Computed values

H-Ge(111) surface with each top Ge atom singly terminated, etch step (*Ge)3GeH + HCl(g) → (*Ge)2GeHCl + *GeH (HCl breaking the Ge-Ge back bond), 1.25 nm² surface cell by r2SCAN+rVV10 => interatomic distance between the newly bonded Ge and Cl atoms in the product 2.20 angstrom, interatomic distance between the newly bonded Ge and H atoms in the product 1.53 angstrom
Si0.5Ge0.5(100)-(2×1), with one Cl on each dimer atom, etch step (*Ge)2GeCl2 + Cl2(g) → (*Ge)GeCl3 + *GeCl (Cl2 breaking the Ge-Ge back bond; once the site has reacted with 1 Cl2), at a site where one Ge atom starts bonded to Cl at 2.14, Cl at 2.25, Ge at 2.43, Ge at 2.53 Å, 1.22 nm² cell by r2SCAN+rVV10 (remark: includes the strain of a crowded layer; one random arrangement of the alloy) => length of the new Ge-Cl bond in the product (shorter of two) 2.17 Å, length of the new Ge-Cl bond in the product (longer of two) 2.24 Å